GGA-PBEsol predicts that CoPdFe6Pt2Ni6 in Cm has a mean density of states in a window of roughly ±0.4 eV centred on EF of 1.044 states/eV per atom, a spin polarization P close to the Fermi level of -50.90 % and a largest atomic spin magnetic moment of 2.796 μB. DFT-LDA predicts that HfZr3STe7 in P3m1 (+1.6% biaxial strain in the (0001) plane) has a mean density of states in a window of roughly ±0.4 eV centred on EF of 0.344 states/eV per atom. r2SCAN meta-GGA predicts that Sn3Ge7Si2 in Cm (+2% biaxial strain in the (010) plane) has a mean density of states in a window of roughly ±0.4 eV centred on EF of 0.131 states/eV per atom, an elastic strain energy of 8.980 meV/atom and a half-trace of the in-plane stress tensor (compression negative) of 2.727 GPa. DFT-LDA gives Ta2TiSi3C6 in P3m1 (+3% biaxial strain in the (11-20) plane) (remark: doubtful: the average over energy may be far from the value at the Fermi level itself, and can even change the other way) a mean density of states in a window of roughly ±0.4 eV centred on EF of 0.326 states/eV per atom. GGA-PBEsol gives ZrTi2Si3 in I4/mmm a mean density of states in a window of roughly ±0.4 eV centred on EF of 0.694 states/eV per atom. HSE06 hybrid DFT predicts that V3CdN2 in P63/mmc has a mean density of states in a window of roughly ±0.4 eV centred on EF of 0.413 states/eV per atom. HSE06 hybrid DFT gives Mn3CoFe6Ni6 in I4mm (uniaxially strained by +1.5% along [001]) a mean density of states in a window of roughly ±0.4 eV centred on EF of 0.281 states/eV per atom, a spin polarization P close to the Fermi level of -34.96 % and a largest atomic spin magnetic moment of 3.797 μB. r2SCAN meta-GGA gives Co6HfTiNbSi6 in Fmm2 a mean density of states in a window of roughly ±0.4 eV centred on EF of 0.495 states/eV per atom. GGA-PBEsol gives Sr2W3O8 in C2/m (remark: doubtful: a missing or small moment may come from starting with too little spin, or none) a mean density of states in a window of roughly ±0.4 eV centred on EF of 0.138 states/eV per atom. r2SCAN+D3(BJ) predicts that Sr3Ru2O7 in I4/mmm ((110)-plane biaxial strain: +1%) has a mean density of states in a window of roughly ±0.4 eV centred on EF of 0.265 states/eV per atom, a spin polarization P close to the Fermi level of -82.71 % and a largest atomic spin magnetic moment of 1.255 μB. GGA-PBEsol predicts that CrZr2NbN4 in I-4m2 (treated as non-magnetic) has a mean density of states in a window of roughly ±0.4 eV centred on EF of 0.719 states/eV per atom and a ΔE vs. ferromagnetic start of 504.0 meV per Cr atom. rMS-RPBEl gives Au6InSn in Fmmm a mean density of states in a window of roughly ±0.4 eV centred on EF of 0.338 states/eV per atom.